Simulation summary

SrCuZnGa2 (I-4m2)
functional: r²SCAN
c-axis resistivity–mean free path product: 12.16 10⁻¹⁶ Ω m²

PtNiSi$_{4}$ (R$\bar{3}$m)
functional: r²SCAN
c-axis resistivity–mean free path product: 18.01 10⁻¹⁶ Ω m²

Ca2PdZnP2 (P-6m2)
functional: r²SCAN
c-axis resistivity–mean free path product: 34.46 10⁻¹⁶ Ω m²

SrPtGa$_{3}$ (I4mm)
functional: r²SCAN
c-axis resistivity–mean free path product: 17.78 10⁻¹⁶ Ω m²

Au$_{3}$ZnGa$_{2}$ (P4/mmm)
functional: GGA-PBEsol
c-axis resistivity–mean free path product: 12.28 10⁻¹⁶ Ω m²

TiIrRhIn (I-4m2)
functional: r²SCAN
c-axis resistivity–mean free path product: 5.896 10⁻¹⁶ Ω m²

CaZnCuGe$_{2}$ (I$\bar{4}$m2)
functional: r²SCAN
c-axis resistivity–mean free path product: 24.55 10⁻¹⁶ Ω m²

PtAgCu (I4mm)
functional: r²SCAN
c-axis resistivity–mean free path product: 12.28 10⁻¹⁶ Ω m²